Task: estimate the SOGGA result for RuPt (space group P4/nmm).
Answer: density of states within about 0.2 eV of the Fermi energy 0.843 states/eV per atom, Fermi velocity averaged over the Fermi surface 5.426 10⁵ m/s, ħω_p (directional average) 7.597 eV, Drude plasma frequency for light polarized in the basal plane 8.303 eV, unscreened plasma frequency along c 5.938 eV and mean ρ0 × λ over crystal directions 5.386 10⁻¹⁶ Ω m²

Task: estimate the DSH+SOC result for trigonal Ga₃Al₃TeSe₂S₃ (space group No. 157) (+1% biaxial strain parallel to (0001)).
Answer: calculated lowest direct band-gap energy E_dir 2.554 eV

Q: What does HISS give for rhombohedral BeZn₄S₄Te (space group No. 160) (-3.6% axial strain in the [112̄0] direction)?
A: The calculated lowest direct band-gap energy E_dir is 1.239 eV, the total energy per atom referenced to zero strain is 8.383 meV atom⁻¹ and the axial stress under uniaxial loading (tensile positive) is -3.764 GPa.

Task: estimate the LDA result for CsNaMoCl6 (space group P312) (+1.2% biaxial strain in the (0001) plane).
Answer: magnetization M 0.22 μB/atom

Q: What does r2SCAN give for tetragonal Cs₂MoF₅ (space group No. 123) (-0.75% biaxial strain parallel to (001)) (remark: not the ground state)?
A: The volume per atom is 22.7 Å³ per atom.

Q: What does SCAN+rVV10 give for TiNbAl (space group P63/mmc)?
A: The formation energy from the elements is -0.37 eV per atom.

Q: What does HSE06 give for rhombohedral Pb₃CdSe₂Te₂ (space group No. 160) (remark: without LO-TO splitting)?
A: The highest phonon wavenumber at q = 0 (without LO–TO splitting) is 145 cm-1.

Task: estimate the r2SCAN result for monoclinic ordered GeS₀.₂₅Se₀.₅Te₀.₂₅ (space group No. 10).
Answer: lowest zone-center optical phonon frequency (negative if imaginary) -144.7 cm-1